Calculated properties

crystal; case; theory; remark; result
SiO2(101) (α-cristobalite, 4.9 single silanols/nm²); "band of the Si-O stretch of O bonded to Mg and Si (the lower in wavenumber of 2 such; one mode per cell) at the reacting site before the step Mg-O-H* + HfCl4 → Mg-O-HfCl3* + HCl (earlier: MgCp2 binds at O-H and loses Cp as CpH, then H2O replaces the grafted group's Cp with OH, releasing CpH), 1.6 nm² supercell"; DFT (PBEsol); "not checked against measurements; other bonds also changed, which the equation doesn't show; rough, from few k-points"; I_IR per cell (in-plane, x + y) 340 km/mol
Si(001)-(2×1) slab with the remaining surface sites passivated by hydrogen; band of the Ge-Si stretch of SiH3 bonded to Ge (one mode per cell) at the reacting site after the step Si2H6(g) → SiH3* + SiH3* (at neighbouring atoms of two dimers in one row (bare Si and bare Ge)), 2.4 nm² supercell; DFT (PBEsol); "not checked against measurements; the product may have lower forms; less sure, as it couples to atoms that were held"; out-of-plane IR intensity per cell 0.0 km/mol